DFT results

PET-OMAD-S (machine-learned potential) predicts that In3AlNSb3 (Amm2) (remark: without LO-TO splitting) has a highest phonon wavenumber at q = 0 (without LO–TO splitting) of 446 cm^-1.